First-principles data

compound & symmetry & method & D(E) averaged from about 0.2 eV below to about 0.2 eV above E$_{F}$ [states/eV per atom] \\
\hline
ZrScBa$_{2}$O$_{6}$ & Fm$\bar{3}$m & AM05+U & 0.724 \\